Simulation summary

compound	symmetry	system	theory	result
DySb3S6	P2_1/m	-	r2SCAN+rVV10	density 5.09 g/cm³; energy above competing phases 48 meV/atom
BaGaGe	P6_3/mmc	(11-28)-oriented surface	r2SCAN+rVV10	work function 3.2 eV
ScV2O6	Cm	-	r2SCAN+U	calculated Kane energy of the transition across the least direct gap 0.03 eV; calculated height of the onset of absorption above the band gap 0.02 eV; birefringence at 589 nm 0.185; refractive index at 589 nm 2.56
Sb4O5Cl2	P2_1/c	-	r2SCAN+rVV10	highest vibration at Γ, without the longitudinal shift 850 cm⁻¹; scattering efficiency of the strongest Raman line between 120 and 400 cm⁻¹ 564.7 10⁻⁹ per cm and steradian; share of the strongest Raman line between 120 and 400 cm⁻¹ in the spectrum's area 23 %; scattering efficiency of all the Raman lines between 120 and 400 cm⁻¹, longitudinal ones aside 1637.0 10⁻⁹ per cm and steradian
Ca2Pd2Bi	P4/mbm	(2 0 1)-oriented surface	r2SCAN	work function 3.5 eV
SmFeCo	Imma	-	r2SCAN	density 8.86 g/cm³; states at Fermi level 0.59 per eV per atom
ErZrMn4Si4	P4/mmm	-	r2SCAN	density 6.57 g/cm³; energy above competing phases 5 meV/atom; states at Fermi level 0.33 per eV per atom
BaSr3Zr4O12	P4/mmm	-	r2SCANh	energy of formation -3.6 eV/atom